First-principles data

When bulk diffusion of Nb in Mo is calculated with RPBE (remark: the same calculation in r2SCAN missed its lab check), the energy of the substitutional Nb above the most stable state of Nb there is 0.00 eV and the energy of the pair of substitutional Nb and a vacancy on Mo sites above the most stable state of Nb there is 2.75 eV.